Computed values

Task: estimate the r2SCAN result for Mn4GaGe in Cmcm (remark: doubtful: the cell and its end members may not have kept one structure).
Answer: alloy formation enthalpy from the I4/mmm parent compounds Mn2Ge and Mn2Ga 5.899 meV per atom